Calculated properties

Au4SnO4 in P42/n by hybrid DFT (HSE06) → calculated direct band gap 1.13 eV
GaAlSb2 in I-42d by HSEsol (remark: without LO-TO splitting) → maximum zone-center phonon frequency (no LO-TO splitting) 327 cm^-1
In4Se3S in R3m by r²SCAN+rVV10 → formation energy per atom -0.7 eV/atom
PrRe4Si2 in Cmmm by DFT-PBEsol → formation energy per atom -0.4 eV/atom